Simulation summary

compound & space group & functional & remark & mean electron mass [electron masses] \\
\hline
CsGaTe2 & P42/m & r²SCAN & - & 0.68 \\
RbCs2As & Fm-3m & HSE & - & 0.17 \\
monoclinic HfAg$_{2}$BaSe$_{2}$S$_{2}$ & C2 & r²SCAN & - & 0.69 \\
tetragonal CdLi$_{2}$SiSe$_{4}$ & I$\bar{4}$2m & rSCAN & - & 0.21 \\
monoclinic ordered GaTe$_{0.5}$Se$_{0.5}$ & Pm & r²SCAN+D3(BJ) & doubtful & 0.28 \\
Ca2SnGeAs4 & I-4 & TM & doubtful: it relaxed to a cell whose proportions differ from the given one's by over 8% & 1.82 \\
monoclinic W$_{4}$S$_{2}$TeSe$_{5}$ & Cm & rVV10 & doubtful: it relaxed to a cell whose proportions differ from the given one's by over 8% & 0.50 \\
rhombohedral SrCAs$_{2}$ & R$\bar{3}$m & GGA-PBEsol & - & 0.20 \\